DFT results

## Ga5P4As in Cm, neutral As-on-P antisite (site 3 of 4), 30-atom cell
DFT-PBE results
calculated largest energy gap near the Fermi level: 1.448 eV
calculated HOMO-LUMO energy gap ΔE_HL: 1.448 eV
experimental value: undoped GaP0.8As0.2 (alloy, F-43m): band gap 2.06 eV (polycrystal, indirect, photovoltaic and luminescence)

## 1T-HfS₂, two-dimensional structure, thickness 1 layer
PBE+D3(BJ) results
average nearest-neighbor distance ⟨d_NN⟩: 2.541 angstrom
thickness between the outermost atoms: 2.907 angstrom
unit-cell edge length a: 3.610 angstrom